Simulation summary

Formula  Case  Functional  Remark  Result
α-cristobalite SiO2(101) slab with 4.9 Si-H terminations per nm² of surface  MoCl5 adsorbed, 1.63 nm² cell  transition-state theory on optB88-vdW//r2SCAN+rVV10  not checked against measurements  log10(k_des/s⁻¹) for molecular desorption at 150 °C 11.0; log10(k_des/s⁻¹) for molecular desorption at 250 °C 12.1; log10(k_des/s⁻¹) for molecular desorption at 350 °C 12.9
amorphous Si3N4 with 4.3 NH2 and 4.3 NH per nm²  bis(2,4-dimethylpentadienyl)ruthenium adsorbed on a full inhibitor layer of acetylacetone (enol) (bound by Hacac + NH2* → C5H7O2* + NH3; 3.4 per nm²), 1.16 nm² cell  transition-state theory on r2SCAN+rVV10  not checked against measurements; one patch of a glass that a learned potential made; the slab has a lower form; with estimated vibrations  log10(k_des/s⁻¹) for molecular desorption at 150 °C 12.1
amorphous Al2O3 with 7.2 OH per nm²  Mo(CO)6 adsorbed on a full inhibitor layer of 2,2,6,6-tetramethyl-3,5-heptanedione (enol) (bound by Hthd + OH* → C11H19O2* + H2O; 1.8 per nm²), 1.11 nm² cell  transition-state theory on HSE06-D3(BJ)//r2SCAN+rVV10  not checked against measurements; one patch of a glass that a learned potential made; the slab has a lower form; with estimated vibrations  log10(k_des/s⁻¹) for molecular desorption at 150 °C 12.6
amorphous HfO2 with 6.7 OH per nm²  (cyclopentadienyl)tris(dimethylamido)hafnium adsorbed on a full inhibitor layer of butylamine (bound by BuNH2 + OH* → C4H10N* + H2O; 4.2 per nm²), less one molecule per cell,, 1.19 nm² cell  transition-state theory on rev-vdW-DF2//r2SCAN+rVV10  not checked against measurements; one patch of a glass that a learned potential made; with estimated vibrations  log10(k_des/s⁻¹) for molecular desorption at 150 °C 11.8